Calculations on a (11-20) slab of VMnKF6 [P312, #149] (8.2 Å film) with r2SCAN yield an ionization potential (IP) of 5.2 eV.
With r²SCAN+rVV10, we obtain for a 2D slab of Bi2PbS4 [R-3m, #166] (1 layer) an ionization potential (IP) of 6.6 eV.
With vdW-DF3-opt2, we obtain for a slab model of the (100) surface of InP (about 14 Å thick, with Sb for the outermost P) an ionization potential (IP) of 4.3 eV.
Calculations on the (010) surface of GaAl2AsSb2 [Cm] (4.2 Å film) with N12 yield an ionization potential (IP) of 4.9 eV.
Calculations on the (100) surface of CsNaTe [P4/nmm] (5.2 Å film) with MVS yield an ionization potential (IP) of 3.2 eV.
Calculations on a (110) slab of CdMgTe2 [Pmc21, #26] (11.9 Å film) with HSE06 yield an ionization potential (IP) of 6.1 eV.
With HSE06, we obtain for a (10-10) slab of PtMnF6 [R-3, #148] (4.5 Å film) (remark: not the ground state) an ionization potential (IP) of 8.1 eV.
Calculations on the (110) surface of NaSrAs [F-43m] (15.1 Å film) with r2SCAN yield an ionization potential (IP) of 3.7 eV.
With r²SCAN+rVV10, we obtain for a sheet of CoCl3 an ionization potential (IP) of 7.2 eV.
Calculations on a (101) slab of α-AlNaH4 (4.5 Å film) with PBEsol yield an ionization potential (IP) of 6.5 eV.
With PBEsol, we obtain for a (010) slab of WYN3 [Ama2, #40] (7.2 Å film) an ionization potential (IP) of 4.7 eV.
With HSEsol, we obtain for a (100) slab of GdLiO2 [Pnma, #62] (11.3 Å film) an ionization potential (IP) of 6.7 eV.
Calculations on the (100) surface of Ba4BiI5 [Immm] (5.2 Å film) with BEEF-vdW yield an ionization potential (IP) of 4.0 eV.
Calculations on a slab model of the (010) surface of PbLi2O3 (about 14 Å thick, with Zr for the outermost Pb) with HSE06 yield an ionization potential (IP) of 6.5 eV.
Calculations on the (001) surface of Mg3MoN3 [Cmcm] (4.4 Å film) with PBEsol yield an ionization potential (IP) of 3.0 eV.
Calculations on the (11-20) surface of YTlGeBr6 [P312] (10.8 Å film) with HSE06 yield an ionization potential (IP) of 7.0 eV.
With mTASK, we obtain for a (100) slab of Ca2GeP2 [Cmc21, #36] (3.8 Å film) an ionization potential (IP) of 2.3 eV.
Calculations on a sheet of CuC4N2H4Cl2 with HSE06 yield an ionization potential (IP) of 6.9 eV.
Calculations on a (110) slab of NaCl-type RaO (22.1 Å film) with HSE06 yield an ionization potential (IP) of 3.1 eV.
With r2SCAN, we obtain for the (11-20) surface of In2GaPSb2 [P3m1] (8.7 Å film) an ionization potential (IP) of 4.9 eV.
With SCAN+rVV10, we obtain for a (010) slab of GaIn2P2As [Cm, #8] (10.2 Å film) an ionization potential (IP) of 5.3 eV.
Calculations on a 2D slab of AlAsSiS [P3m1, #156] (3 layers) with LDA (remark: doubtful) yield an ionization potential (IP) of 5.9 eV.
With rev-vdW-DF2, we obtain for a sheet of 1T-PtSe2 [P-3m1] (2 layers) an ionization potential (IP) of 5.1 eV.
Calculations on a (110) slab of Cu2Ac2O5 [C2/m, #12] (7.8 Å film) with HSE06 yield an ionization potential (IP) of 4.1 eV.